Computed values

ωB97M-V/SMD//B3LYP-D4 gives the aqueous reaction H2O2 + SiH3(GeH3) → H2O + SiH2(OH)(GeH3) (undissociated molecules at 1 mol/L in pure water, no explicit solvent) (remark: checked against only a few measurements) a Gibbs energy of reaction at 25 °C of -407.2 kJ/mol and an electronic energy of reaction of -424.7 kJ/mol.